DFT results

Crystal & Space group & Case & Theory & ρ_res [μΩ-cm] & Residual resistivity per unit defect concentration [μΩ cm per % of sites] \\
\hline
orthorhombic titanium disilicide & Fddd & randomly distributed Cl_Si substitutional defects, 11.9 per 100 lattice sites, or 18% of the Si sites, atoms at rest, averaged over directions & PBEsol + Kubo-Greenwood & 165 & 14 \\